r²SCAN run on As2 N1 Sr4 [I4/mmm] (remark: doubtful) finished: resistivity at 300 K = 56.4 μΩ cm
GGA-PBEsol run on Ba1 Ga2 Pd2 Sc1 [P-3m1] finished: resistivity at 300 K = 42.2 μΩ cm
r²SCAN run on Ba1 Ge2 Mg1 Pt1 [I-4m2] finished: resistivity at 300 K = 35.1 μΩ cm
r²SCAN run on Au2 Ga1 Y3 [P4/mmm] finished: resistivity at 300 K = 40.7 μΩ cm
GGA-PBEsol run on Au4 In1 Sr1 [F-43m] finished: resistivity at 300 K = 62.0 μΩ cm
r²SCAN run on D019 Mg3Y [P63/mmc] finished: resistivity at 300 K = 31.1 μΩ cm
r²SCAN run on Mo1 W3 [P2/m], in the TiW3 lattice finished: resistivity at 300 K = 5.4 μΩ cm
r²SCAN run on Hf2GaN [R-3m] finished: resistivity at 300 K = 31.7 μΩ cm
GGA-PBEsol run on Al4 Ru1 [P-6m2] finished: resistivity at 300 K = 7.9 μΩ cm
r²SCAN run on Al2 La1 Pt2 [P4/mmm], in the LaPt2Zn2 lattice finished: resistivity at 300 K = 23.2 μΩ cm
r²SCAN run on CaMg6Sc [P-6m2], on the lattice of CaMg6Y finished: resistivity at 300 K = 19.0 μΩ cm
r²SCAN run on Al4 Co1 [I4/mmm], strained +3.38% in shear between [110] and [001] finished: resistivity at 300 K = 8.2 μΩ cm
r²SCAN run on Ge1 Sb1 Sc1 [P4/nmm] finished: resistivity at 300 K = 33.1 μΩ cm
GGA-PBEsol run on Al2 Pt1 Y1 Zn1 [I4mm] finished: resistivity at 300 K = 20.0 μΩ cm
GGA-PBEsol run on HfTaNbC3 [P3m1] finished: resistivity at 300 K = 19.2 μΩ cm
GGA-PBEsol run on fluorite-type CoSi2 [Fm-3m], +2% biaxial strain in the (111) plane, other dimensions held finished: resistivity at 300 K = 10.6 μΩ cm [lab value: unstrained CoSi2 (fluorite, Fm-3m): resistivity = 15 μΩ cm (298 K, approximate)]